Simulation summary

## MgHgZnCdS4 (Cm)
HSE06 results
remark: doubtful: it includes the strain energy of another functional's geometry
mixing enthalpy with respect to Cm Hg₂ZnCdS₄ and Cm Mg₂ZnCdS₄: -3.648 meV atom⁻¹